{"formula": "HfMoO4(100) surface", "sg": "Cmmm", "case": "6.7 Å thick film", "xc": "PBEsol", "DOS near E_F (about ±0.2 eV) [states/eV per atom]": 0.347, "largest atomic spin magnetic moment [Bohr magnetons]": 0.000}
{"formula": "AuBr3Rb4", "sg": "Cmmm", "case": "neutral gold vacancy, 32-atom simulation cell", "xc": "r2SCAN", "mean outward relaxation of the nearest neighbours around the defect [Å]": 0.006, "maximum displacement of a host atom from its unrelaxed position [Å]": 0.009}
{"formula": "rocksalt NpS(001) surface", "case": "8.1 Å thick film", "xc": "LDA", "remark": "doubtful: the cell isn't fully relaxed", "net spin moment [μB per atom]": 2.0}
{"formula": "CaITeTl", "sg": "R3m", "xc": "LDA", "remark": "doubtful", "electron band mass [mₑ]": 0.94}
{"formula": "HfIn2Pt4Sc", "sg": "P-6m2", "case": "neutral scandium vacancy, 32-atom simulation cell", "xc": "PBEsol", "DOS near E_F (about ±0.4 eV) [states/eV per atom]": 0.515}
{"formula": "LaRh2P2", "sg": "Cmme", "case": "Y substituting for La, 1 in 6", "xc": "optB88-vdW", "remark": "doubtful: it includes the strain energy of another functional's geometry", "ΔE_sub [eV]": 0.2}
{"formula": "Cl2INa(10-10) surface", "sg": "P63/mmc", "case": "11.4 Å thick film", "xc": "r2SCAN", "EA [eV]": 4.7}
{"formula": "IrPtPd4Ge8", "sg": "P-1", "xc": "PBEsol", "E_f [eV/atom]": -0.4}